First-principles data

At the HSE level, a silicon vacancy (V_Si) in ordered BeGe₀.₅Si₀.₅P₂ [I4̄] shows a (2+/+) CTL above the VBM of 0.17 eV, a (2+/+) CTL below the CBM of 1.41 eV, a (+/0) CTL above the VBM of 0.52 eV and a donor ionization energy (+/0) of 1.06 eV.